Calculated properties

* BaCa$_2$Br$_6$ (P$\bar{3}$1m, #162): r2SCAN hole eff. mass (directional harmonic avg.) 2.641 mₑ
* boron monoselenide (BSe) (P$\bar{3}$m1, #164), atomically thin sheet, 2-layer: LDA+SOC hole eff. mass (directional harmonic avg.) 4.805 mₑ